When the band of the Si-O stretch of OH bonded to Si (the lower in wavenumber of 2 such; one mode per cell) at the reacting site after the step O-SiMe3* + SiH(NMe2)3 → O-SiH(NMe2)2* + SiMe3(NMe2) (earlier: SiMe3(NMe2) binds at O-H and loses NMe2 as HNMe2) on Q³ α-cristobalite SiO$_{2}$(101) surface (4.9 SiOH nm⁻²) (cell area 1.6 nm²) is calculated with rev-vdW-DF2 (remark: such values missed their lab check in r2SCAN+rVV10; the product may have lower forms), the harmonic wavenumber is 883 cm-1.

We ran GGA-PBEsol on the band of the rock of CH3 bonded to C (mixed with the torsion of CH3 bonded to C; skeletal bend at CH bonded to two C and N; the 8th highest in wavenumber of 8 such; one mode per cell) at the reacting site after the step SiH3(NiPr2) → SiH3* + NiPr2* on bare molybdenum (110) substrate (cell area 1.1 nm²) (remark: such values missed their lab check in r2SCAN+rVV10; the product may have lower forms) and found that its harmonic wavenumber is 347 cm-1.

When the band of the symmetric N-C stretch of CH3 bonded to N (2 modes per cell) at the reacting site before the step N-Hf(NH2)(NMe2)2* + NH3 → N-Hf(NH2)2(NMe2)* + HNMe2 (earlier: Hf(NMe2)4 binds at N-H and loses NMe2 as HNMe2, then NH3 replaces the grafted group's NMe2 with NH2, releasing HNMe2) on β-Si3N4(0001) with 6.0 NH2 and 6.0 NH per nm² (1.5 nm² cell) is calculated with GGA-PBEsol (remark: such values missed their lab check in r2SCAN+rVV10), the harmonic wavenumber (intensity-weighted mean) is 975 cm-1.

We ran r2SCAN+rVV10 on the band of the Ge-Si stretch of SiH bonded to two Cl and Ge (one mode per cell) at the reacting site after the step SiH2Cl2(g) → SiHCl2* + H* (at the two atoms of one dimer (bare Ge and bare Ge)) on clean Ge(001)-2×1 (2.6 nm² cell) (remark: the product may have lower forms) and found that its harmonic wavenumber is 354 cm-1 and its harmonic wavenumber with D in place of H is 341 cm-1.

We ran GGA-PBEsol on the band of the Si-H stretch of SiH bonded to three Si (one mode per cell) at the reacting site after the step Ge2H6(g) → Ge2H5* + H* (at the two atoms of one dimer (bare Si and bare Si)) on otherwise H-covered Si(001)-2×1 (2.4 nm² cell) (remark: the product may have lower forms) and found that its harmonic wavenumber is 2092 cm-1.

We ran GGA-PBEsol on the band of the up-and-down vibration of H bonded to three Ir (mixed with the in-plane vibration of H bonded to three Ir; 2 modes per cell) at the reacting site after the step SiH3* → SiH2* + H* (earlier: SiH4 dissociates at its bond to H) on bare iridium (111) substrate (cell area 1.0 nm²) (remark: such values missed their lab check in r2SCAN+rVV10; one H had left the Si atom beforehand, which the equation doesn't show; the product may have lower forms) and found that its harmonic wavenumber (intensity-weighted mean) is 1333 cm-1.

We ran GGA-PBEsol on the band of the rock of CH3 bonded to three Ru (the higher in wavenumber of 2 such; one mode per cell) at the reacting site after the step OMe* → O* + CH3* (earlier: OMe is adsorbed alone) on bare ruthenium (0001) substrate (cell area 1.0 nm²) (remark: such values missed their lab check in r2SCAN+rVV10; the product may have lower forms) and found that its harmonic wavenumber is 445 cm-1.

When a P–Mn defect pair (P$_{N}$–Mn$_{Ga}$) in wurtzite gallium mononitride in P6$_{3}$mc (charge +1, Cs but nearly C3v symmetry, local vibrational mode: the highest of 3, mainly a stretch of Mn-P, in a phonon gap) is calculated with r²SCAN (remark: its lab check passed, but had no case like this), the harmonic wavenumber is 458 cm-1.

We ran PBEsol at r2SCAN's lattice on Al on La's site next to N on O's site in hexagonal La2O3 in P-3m1 (charge +4, at a 4-fold site of O, C1 symmetry, local vibrational mode: the highest of 6) (remark: its lab check passed, but had no case like this) and found that its harmonic wavenumber is 1161 cm-1.

We ran GGA-PBEsol on the band of the O-H stretch of OH bonded to Ga (one mode per cell) at the reacting site after the step O-SiH3* + H2O → O-SiH2(OH)* + H2 (earlier: SiH3(NiPr2) binds at O-H and loses NiPr2 as HNiPr2) on amorphous InGaZnO$_{4}$ slab bearing 6.9 OH per square nanometer of surface (cell area 1.2 nm²) (remark: such values missed their lab check in r2SCAN+rVV10; one small patch, and a learned potential made the glass; the product may have lower forms) and found that its harmonic wavenumber is 3704 cm-1.

When the band of the rock of CH3 bonded to Si (mixed with the antisymmetric Si-C stretch of CH3 bonded to Si; the 2nd highest in wavenumber of 3 such; 2 modes per cell) at the reacting site after the step SiMe3Cl → SiMe3* + Cl* on m-HfO$_{2}$($\bar{1}$11) surface without adsorbates (cell area 1.3 nm²) is calculated with GGA-PBEsol (remark: such values missed their lab check in r2SCAN+rVV10; the product may have lower forms), the harmonic wavenumber (intensity-weighted mean) is 731 cm-1.

We ran r2SCAN+rVV10 on the band of the antisymmetric deformation of CH3 bonded to O (mixed with the umbrella of CH3 bonded to O; 4 modes per cell) at the reacting site after the step O-H* + SiPh(OMe)3 → O-SiPh(OMe)2* + MeOH on OH-terminated α-Al$_{2}$O$_{3}$(0001) with 15.3 bridging OH nm⁻² (cell area 1.4 nm²) (remark: such values missed their lab check in r2SCAN+rVV10; the product may have lower forms) and found that its harmonic wavenumber (intensity-weighted mean) is 1488 cm-1 and its harmonic wavenumber with D in place of H is 1082 cm-1.